First-principles data

Q: What does r²SCAN give for LuTaO4 in I41/amd?
A: The density is 8.26 g/cc and the atomisation energy per atom is 7.31 eV atom⁻¹.
Experimentally, LuTaO4 (phase not stated) has a density of 9.75 g/cm³.

Task: estimate the r2SCAN+rVV10 result for tetragonal Tl₄OCl₂ in #121.
Answer: density 7.22 g/cc, E_compound − E_competing phases 87 meV per atom and atomisation energy per atom 3.02 eV atom⁻¹

Task: estimate the r2SCAN+rVV10 result for Ca4BiSe2Br in Cmmm.
Answer: density 4.39 g/cc, E_compound − E_competing phases 97 meV per atom and atomisation energy per atom 4.14 eV atom⁻¹

Task: estimate the rev-vdW-DF2 result for Ga2PHSe in P-3m1.
Answer: density 3.97 g/cc

Q: What does r²SCAN give for monoclinic Ba(N₃)Cl in #11?
A: The density is 3.67 g/cc, the E_compound − E_competing phases is 17 meV per atom and the atomisation energy per atom is 4.62 eV atom⁻¹.

Q: What does r²SCAN give for tetragonal Rb₂AuTl in #139?
A: The density is 6.16 g/cc, the E_compound − E_competing phases is 230 meV per atom, the atomisation energy per atom is 1.77 eV atom⁻¹ and the density of states at the Fermi level is 0.61 per eV per atom.

Task: estimate the r²SCAN result for tetragonal ZrGeSb in #129.
Answer: density 7.46 g/cc, atomisation energy per atom 4.69 eV atom⁻¹ and density of states at the Fermi level 0.32 per eV per atom

Task: estimate the GGA-PBEsol result for hexagonal HgNb₃S₆ in #187.
Answer: density 5.84 g/cc and density of states at the Fermi level 0.57 per eV per atom

Q: What does GGA-PBEsol give for rhombohedral LaY in #166?
A: The density is 5.79 g/cc and the density of states at the Fermi level is 1.59 per eV per atom.

Task: estimate the r²SCAN result for rhombohedral MgZnTi₂O₆ in #146.
Answer: density 4.57 g/cc, E_compound − E_competing phases 29 meV per atom and atomisation energy per atom 5.88 eV atom⁻¹

Task: estimate the r2SCAN+rVV10 result for monoclinic RaTeI in #14.
Answer: density 6.33 g/cc, E_compound − E_competing phases -7 meV per atom and atomisation energy per atom 3.60 eV atom⁻¹

Q: What does r²SCAN give for orthorhombic Ba₂Pd in #62?
A: The density is 5.56 g/cc, the E_compound − E_competing phases is 81 meV per atom, the atomisation energy per atom is 3.10 eV atom⁻¹ and the density of states at the Fermi level is 0.77 per eV per atom.